Computed values

clean (110) surface of tantalum, Cl atom (in BCl; bonded to B) of reacted BCl3 (split into BCl (on Ta) and 2 × Cl (on Ta)), coverage = 0.81/nm2 / RPBE ΔSCF on r²SCAN+rVV10 geometries (remark: not checked against measurements; other products may be lower) / Cl 2p3/2 binding energy shift relative to Cl bonded to B in gas-phase BCl3 (work function of the adsorbate-free surface added): -3.56 eV